DFT results

Calculations on Cr2ZnN [Cmcm] with HSE06 yield a calculated band-gap energy of 0.00 eV.

With r2SCAN+D4, we obtain for neutral Fᵢ in Cs₃KAu₂P₂ [Pm, no. 6] (32-atom supercell) a M_tot per cell of 0.997 μ_B and a highest spin magnetic moment among all atomic sites of 0.232 μ_B.

Calculations on RbLi₂BiCl₆ [R3̄, no. 148] with LDA yield a direction-averaged hole mass mh (harmonic mean) of 2.948 mₑ.

Calculations on Ba_{La} in LaSbO₄ (lanthanum orthoantimonate) [C2/c, no. 15] (substitution level 1/8) with r²SCAN yield a M_tot per cell of 1 μ_B and a highest spin magnetic moment among all atomic sites of 0.287 μ_B.

Calculations on MgSc₂Zn [P4mm, no. 99] with PET-OMAD-S (machine-learned potential) yield an elastic constant C44 of 52.34 GPa, a VRH Poisson's ratio of 0.223, a vL (polycrystal) of 5.194 km s⁻¹, an isotropic aggregate VS of 3.102 km s⁻¹ and an elastic-constant Debye temperature TD of 373.4 K.

With r2SCAN+SOC, we obtain for a neutral Zn vacancy in Ba2Ag3ZnAl4 [P-4m2] (40-atom cell) an electronic DOS in a window of about ±0.4 eV centered on the Fermi energy of 0.584 states/eV per atom.

Calculations on Nb_{Hf} in CaHfIr [P4/nmm, no. 129] (substitution level 1/8) with r²SCAN yield a cell parameter a of 4.508 Å, a c of 7.171 Å, a mean distance between the dopant and its 4 nearest neighbours of 2.573 Å and a relative variation of the volume per atom of -0.520 %.

With MACE-MPA-0 (machine-learned potential), we obtain for Fe₃Co₂Pt₄ [C2/m, no. 12] a bulk modulus K of 210 GPa.

With PBEsol, we obtain for ZrNi₂Si [P6₃/mmc, no. 194] a mean atomic volume of 13.5 Å^3/atom.

With PBEsol, we obtain for the (010) surface of GdRu2B2 [Fddd] (4.4 Å film) a mean distance to the closest neighbouring atom of 2.110 Å, a slab thickness d between the centres of the outermost atoms of 2.736 Å and a min. internuclear distance of 1.963 Å.

Calculations on Rh₂PtAl [I4̄m2, no. 119] with BEEF-vdW yield an electronic DOS in a window of about ±0.4 eV centered on the Fermi energy of 1.012 states/eV per atom.

With HSE06, we obtain for Ca_{Sr} in SrAg₄Zn [P3m1, no. 156] (substitution level 1/9) an electronic DOS in a window of about ±0.4 eV centered on the Fermi energy of 0.349 states/eV per atom.

With PBEsol, we obtain for neutral Nᵢ in Mg₉In₂Sn [P4/mmm, no. 123] (24-atom supercell) an electronic DOS in a window of about ±0.4 eV centered on the Fermi energy of 0.401 states/eV per atom.

Calculations on Ti₂MoGe₆ [C222, no. 21] with HSE06 (remark: doubtful: it includes the strain energy of another functional's geometry) yield a ΔHf of -0.35 eV per atom.

With PBEsol, we obtain for Zn₁₂SbAs₇O₂₄ [P1, no. 1] a ΔHf of -1.39 eV per atom.

With PBEsol, we obtain for a neutral H interstitial in Cs2HfBrI5 [I4mm] (36-atom cell) a highest spin magnetic moment among all atomic sites of 0.183 μ_B.